First-principles data

r²SCAN+U+rVV10 run on MnTeF2 [R-3m] finished: transport spin polarization = 0.0 %
r2SCAN run on potassium lithium aluminum fluoride K3Li2AlF9 [P-3m1, trigonal] finished: transport spin polarization = -100 %
r2SCAN run on Ag2BF6 [Pmc21, orthorhombic] finished: transport spin polarization = -100 %
r²SCAN+U run on UW3O11 [Pmma] finished: transport spin polarization = 58 %
r2SCAN run on LiTlOs2O8 [C2/m] finished: transport spin polarization = 100 %
r²SCAN+rVV10 run on Rb2U2VSe6 [C2/m] finished: transport spin polarization = 100 %
r²SCAN+rVV10 run on WTa2Te4Se2 [P3m1, trigonal] finished: transport spin polarization = 0.0 %
r2SCAN run on strontium calcium ruthenium oxide Sr3Ca3Ru4O14 [P1, triclinic] finished: transport spin polarization = -100 %
r²SCAN+rVV10 run on protactinium plutonium bromide PaPuBr6 [C2/m, monoclinic] finished: transport spin polarization = 100 %
r²SCAN+U run on rubidium cerium bromide Rb5Ce2Br12 [C2/m, monoclinic] finished: transport spin polarization = 100 %
r2SCAN run on CoLaPO [P4/nmm, tetragonal] finished: transport spin polarization = 43 %
r2SCAN run on BaN2F [Pmmn, orthorhombic] finished: transport spin polarization = 100 %
r²SCAN+rVV10 run on sodium chromium titanium telluride Na2Cr2TiTe6 [C2/m, monoclinic] finished: transport spin polarization = 93 %
r²SCAN+rVV10 run on WV3Te7Se [R3m, rhombohedral] finished: transport spin polarization = 92 %
r2SCAN run on NaMnTiS4 [P2/m] finished: transport spin polarization = 100 %
r2SCAN run on rubidium strontium copper fluoride Rb2SrCu3F12 [C2/m, monoclinic] finished: transport spin polarization = -62 %